N on O's site near the interface of amorphous Al2O3 on amorphous InGa3Zn2O8, 1.2 Å into the amorphous Al2O3 from interface 1, at a site bonded to 2 Al + 1 Ga
functional: TASK
remark: one site in one model; a metastable level in HSE06; includes a wider rearrangement of the stack; not converged with the cell's size; an unsure charge correction; the same calculation in HSE06 missed its lab check
thermodynamic charge-state transition energy (+4/+3) measured from the valence band top of amorphous InGa3Zn2O8: 1.10 eV